| compound | case | method | remark | intensity-weighted ⟨ν̃_harm⟩ [cm⁻¹] |
|---|---|---|---|---|
| α-cristobalite SiO2(101) with 4.9 single silanols per nm² | band of the umbrella of CH3 bonded to Si (3 modes per cell) at the reacting site before the step O-SiMe3* + WF6 → O-WF5* + SiMe3F (earlier: SiMe3(NMe2) binds at O-H and loses NMe2 as HNMe2), 1.6 nm² cell | PBEsol | such values missed their lab check in r2SCAN+rVV10 | 1216 |